formula & space group & system & functional & remark & result \\
\hline
bare Rh(111) & - & N atom (bonded to N, and to Rh of the surface) of intact adsorbed N2, coverage 1.01 per nm² & PBEsol ΔSCF on r²SCAN+rVV10 geometries & not checked against measurements & core-level N 1s binding-energy shift (relative to N bonded to N in gaseous N2, after adding the adsorbate-free surface's work function) -4.13 eV \\
δ-ZnCl₂(100) surface & - & reaction Zn* + 2 Cl* + TMEDA(g) → Zn vacancy + ZnCl2(TMEDA)(g) (TMEDA = tetramethylethylenediamine) at a top Zn atom (originally bonded to 4 Cl), cell area 1.82 nm² & r²SCAN+rVV10 & not checked against measurements & overall reaction energy per atom removed 0.60 eV \\
wz-GaN:Zn,Si with 8.33% Zn and 8.33% Si as percentages of all cation sites & - & (0001) film, 0% epitaxial strain, one Ga₄₀Zn₄Si₄N₄₈ SQS supercell, single-domain state & r²SCAN & not checked against measurements & elastic constant C11 357 GPa; elastic constant C12 132 GPa; elastic constant C13 96 GPa; elastic constant C33 390 GPa; elastic constant C44 96 GPa \\
oxygen interstitial close to the amorphous HfO₂/amorphous SiO₂ interface & - & in a-SiO₂, 0.7 Å from interface 2, bonded to 1 Hf + 1 Si for q = 0 and 2 Hf + 1 Si for q = -2 & HISS & one site in one model; shallow levels aren't counted; the defect moves or rebonds away from this site; its depth differs with its charge & stable charge with the Fermi level at the VBM of amorphous HfO2 0.00 e; stable charge with the Fermi level at the CBM of amorphous HfO2 -2 e \\
the gas-phase dissociative electron attachment e⁻ + GaH(NEtMe) → GaH⁻ + NEtMe & - & - & CCSD(T)//ωB97X-D3(BJ) & not checked against measurements & thermochemical threshold energy at 0 K 1.56 eV \\
a-InGaZnO₄ functionalized with OH at 6.9 groups/nm² & - & C atom (in C5HF6O2; bonded to O and 2 C; one of 2 alike) of reacted hexafluoroacetylacetone (enol) (split into C5HF6O2 (on Ga) and H (on O)), areal coverage of 0.86 per square nanometer & r²SCAN+rVV10 & one small patch, and a learned potential made the glass; the surface is metastable, as it has a lower form; other products may be lower & bond length C-O 1.28 Å; shortest bond length C-C 1.38 Å; longest bond length C-C 1.53 Å; height above the adsorbate-free surface's top heavy atom 1.5 Å \\
zincite (ZnO) & - & lithium at the zinc position (Li_Zn), -1 charge state, 1 × 10²⁰ defects per cm³, excluding scattering by free carriers, isotropic average & r²SCAN + T-matrix and Boltzmann transport & this method missed its lab check on dopants that give free carriers; the defect's scattering is probably a little low & lattice thermal conductivity at 300 K (with only the defect's force-constant change) 42.6 W/(m K) \\
water-solvated [B(H₃SiO₄)(OH)₂] complex & - & trigonal planar, singlet, ligand bound by 1 O, protonated at O ×3; ligand, in any protonation state: silicate & ωB97M-V/SMD//B3LYP-D4 with no outer waters & - & HOMO energy -11.567 eV; LUMO energy (may be a diffuse state) 0.490 eV; continuum solvation energy -81.9 kJ/mol; dipole moment 1.95 D \\
the seventh intermediate in the aqueous cleavage of the Si-O bond of Si(NH2)2(OH)-OSiH3 (a cluster model of silicon oxynitride) by water (helped by H3PO4) & - & 3 further explicit waters, etchant at 1 mol/L, associative path; at this point: adduct & B3LYP-D4/C-PCM & - & Si-O distance (bond to the leaving group) 1.798 Å \\
single gas-phase pair of neutral Ga and Zr atoms & - & energies in the center-of-mass system, collision at zero impact parameter, lowest state found & scalar-relativistic ωB97M-V & not checked against measurements & distance of closest approach (at 1 eV) 2.015 Å; distance of closest approach (at 3 eV) 1.863 Å; distance of closest approach (at 10 eV) 1.625 Å; distance of closest approach (at 30 eV) 1.368 Å; distance of closest approach (at 100 eV) 1.080 Å; distance of closest approach (at 300 eV) 0.831 Å \\
SiGe (F-43m) with Sb replacing 3.12% of the Ge atoms (7.3×10²⁰ cm⁻³) & - & chemically ordered alloy, periodic neutral impurities, r2SCAN lattice of the undoped host, spin-orbit coupling neglected & TASK on r²SCAN geometries & not checked against measurements & number of free electrons per dopant 1 \\
polar orthorhombic (Pca21) HfO2 with La on 12.5% of the cation sites, Ge on 6.25% of the cation sites and compensating vacancies on 3.12% of the O sites & - & stress-free, one quasi-random Hf26La4Ge2O62 cell & HSE06 & the polar phase is strongly distorted & mean static permittivity (at fixed strain) 24.3; static permittivity along the long axis a (at fixed strain) 19.2; static permittivity along b (at fixed strain) 25.6; static permittivity along the polar axis c (at fixed strain) 28.1 \\
the (1 1 -2 12)[1-100] symmetric tilt grain boundary in hcp Ru & - & - & PBEsol + Landauer transport & the same calculation in r2SCAN missed its lab check & specific resistance 0.674 fΩ m²; mean electron reflection probability 53.7 %; Landauer conductance per area 0.7967 ×10¹⁵ S/m² \\
cyclo[CH₂CH₂CH₂CHCHCH]* → chd* + H* on Cu(111) & - & chd: 1,3-cyclohexadiene & RPBE//rev-vdW-DF2 & not checked against measurements & reaction energy (each species adsorbed separately) 0.24 eV \\
gas-phase ligand-exchange reaction MoCl₄ + SiH(CH₃)₃ → MoHCl₃ + SiCl(CH₃)₃ & - & - & ωB97X-D3(BJ) & - & Mo-Cl distance (reacting bond in the first reactant) 2.22 Å; Mo-Cl Mayer bond order (reacting bond in the first reactant) 1.12; Hirshfeld charge on the Mo in the first reactant 0.61 e; Si-H distance (reacting bond in the second reactant) 1.49 Å; Si-H Mayer bond order (reacting bond in the second reactant) 0.94; Hirshfeld charge on the Si in the second reactant 0.36 e \\
Zn(CH₂N₅)(H₂O)₅+ + CH₂N₅- = Zn(CH₂N₅)₂(H₂O)₄ + H₂O (aqueous) & - & ligand, in any protonation state: 5-aminotetrazolate & LC-ωPBE-D3(BJ)/SMD//B3LYP-D4 with no outer waters & the same calculation in ωB97M-V/SMD missed its lab check; the method's mean absolute error on like measurements is 8.8 log units & log10 of the binding constant at 25 °C 5.4 \\
CH₃I on tetragonal MoSi₂(112) with Si termination & - & - & optB88-vdW//rev-vdW-DF2 & the same calculation in rev-vdW-DF2 missed its lab check & adsorption energy (negative if bound) -0.56 eV; formation energy (against CH4(g), HI(g) and H2(g)) 0.07 eV \\
the product complex of the gas-phase ligand exchange TiBr4 + AlH(CH3)2 → TiHBr3 + Al(CH3)2Br & - & singlet & PBE0-D3(BJ)//ωB97X-D3(BJ) & not checked against measurements & enthalpy at 298 K relative to the separated reactants -80.8 kJ/mol \\
wz-Al₀.₇₅Sc₀.₂₅N:Ca,Zr with 8.33% Ca and 8.33% Zr as percentages of all cation sites & - & 0 GPa, Al₂₈Sc₁₂Zr₄Ca₄N₄₈ quasirandom supercell, single configuration, one polar domain & PBEsol & not checked against measurements & piezoelectric constant e33 2.88 C/m²; piezoelectric constant e31 -0.78 C/m²; piezoelectric constant e15 -0.27 C/m²; piezoelectric constant e31,f of a clamped film -3.03 C/m² \\
Sc single atom + V_S(top) in free-standing 1T-ZrS₂ monolayer & - & - & rev-vdW-DF2 on r²SCAN+rVV10 geometries & not checked against measurements; may not be converged & barrier to pass through the sheet from its deepest site 1.92 eV \\
Al on Ti's site in a stack of amorphous HfO2 and amorphous SiO2 between TiN(001) electrodes with 1.7 more O per nm² & - & in the electrode's outer plane at interface 1 (with the amorphous HfO2), at a site bonded to 5 N + 1 O, 8.6×10¹³ per cm² & PBEsol & one site in one model; not checked against measurements & formation energy at the electrode's Fermi level (against fcc Al and hcp Ti) 1.57 eV \\
zinc-blende GaAs & F-43m & N on As's site next to a vacancy of As, charge 0, spin 1/2, about C1 symmetry, nucleus: As with 4 Ga at 2.43 to 2.56 Å, 2.56 Å from the atom with the most spin & HSE06 & this charge is never the stable one & quadrupole coupling eQVzz/h of ⁷⁵As 24.0 MHz; field-gradient asymmetry η 0.54; net spin on the atom (in its Voronoi cell) 0.070 electrons; net s spin on the atom (in its PAW sphere) 0.008 electrons; net p spin on the atom (in its PAW sphere) 0.030 electrons; net d spin on the atom (in its PAW sphere) 0.001 electrons \\
gas-phase reaction SeH(OiPr) → Se + iPrOH & - & - & PBE0-D3(BJ) & not checked against measurements & reaction enthalpy at 298 K 98.8 kJ/mol; reaction entropy at 298 K and 1 bar 127 J/(mol K) \\
gaseous MoCl(CO)3⁺ & - & triplet, cation of: tricarbonylchloromolybdenum & r²SCAN-D4//ωB97X-D3(BJ) & - & electronic energy of the singlet relative to the triplet 0.19 eV; electronic energy of the quintet relative to the triplet 0.62 eV \\